Computed values

orthorhombic IrTiSi (space group #62), neutral Si vacancy, periodic cell with 24 atoms by PBEsol+DMFT -> largest lasting moment of a d shell in the paramagnet 0.152 μB, largest instantaneous moment of a d shell 1.597 μB
orthorhombic SnPd5Te2 (space group #69) by DFT-LDA -> density of states within about 0.4 eV of the Fermi level 0.426 states/eV per atom
rhombohedral Sc3S2 (space group #167) by HSE (remark: doubtful: it includes the strain energy of another functional's geometry) -> formation energy -1.6 eV/atom
triclinic NbBiO4, Bi-site Pt (7-fold site), x_Pt = 12.5% by DFT-LDA -> net spin moment of the cell 1 μB, largest spin moment on one atom 0.491 μB